Computed values

We ran HSE12s on ordered LaIn0.25Ga0.75 in No. 166 and found that its computed band gap is 0.00 eV.